Crystal	Functional	Remark	Log10 of the forward rate constant in s⁻¹ (200 °C)	Log10 of the forward rate constant in s⁻¹ (300 °C)	Log10 of the forward rate constant in s⁻¹ (400 °C)	Log10 of the backward rate constant in s⁻¹ (300 °C, per site at unit coverages)	Log10 of the reaction probability per collision from the gas (300 °C)
decomposition AlCl2I* → AlClI* + Cl* over Al-terminated γ-TiAl(110)	harmonic transition-state theory on rev-vdW-DF2	this method missed its lab check on barriers	10.9	11.2	11.5	11.7	0.0